{"compound": "MgCrF6", "space_group": "R-3", "method": "r2SCAN", "remark": "doubtful: it includes the strain energy of another functional's geometry", "heat of formation [eV per atom]": -3.15}
{"compound": "C2 Ti5 V1", "space_group": "Pm", "method": "r2SCAN", "remark": "doubtful: it includes the strain energy of another functional's geometry", "heat of formation [eV per atom]": -0.49}
{"compound": "α-PbO2-type SnO2", "space_group": "Pbcn", "method": "RPA@r2SCAN", "heat of formation [eV per atom]": -1.93, "measured": "SnO2 (cassiterite, P42/mnm): formation enthalpy -581 kJ/mol (298 K)"}
{"compound": "Ir4 Ni1 Ru5", "space_group": "P4/mmm", "method": "r2SCAN", "heat of formation [eV per atom]": 0.02}
{"compound": "Al1 C1 Fe2 Pd1", "space_group": "P4/mmm", "method": "PET-OMat-S (machine-learned potential)", "heat of formation [eV per atom]": -0.10}
{"compound": "PbSn4Se5", "space_group": "R-3m", "method": "r2SCAN", "heat of formation [eV per atom]": -0.46}
{"compound": "Ba2TiNbO6", "space_group": "P4/mmm", "method": "PBEsol", "heat of formation [eV per atom]": -3.11}
{"compound": "Ge2 H8 N1 O2 P1", "space_group": "P21/c", "method": "mBEEF", "remark": "doubtful: it includes the strain energy of another functional's geometry", "heat of formation [eV per atom]": -0.49}